The Fe(Sn) defect in cassiterite (stannic oxide) (charge -1, spin 5/2, about D2h symmetry, nucleus: Sn with 6 O at 2.06 to 2.07 Å, 5.86 Å from the atom with the most spin, mean of 4 alike) was studied in HSE06 (remark: the isotropic part lacks core polarization), where its a_iso(¹¹⁹Sn) equals 0.70 MHz and its ¹¹⁹Sn dipolar hyperfine coupling T (A∥ = a_iso + 2T) equals -0.14 MHz.